[WC] Ag₃TeSe₂SF (Cm) (remark: doubtful: it includes the strain energy of another functional's geometry): energy of mixing from Ag3TeS3F and Ag3TeSe3F in the R3m structure = 0.819 meV/atom